{"compound": "BaIn4(101) surface", "space_group": "I4/mmm", "system": "top layer a half-occupied layer of Ba, then In", "method": "r2SCAN", "specific surface energy [J/m²]": 0.59}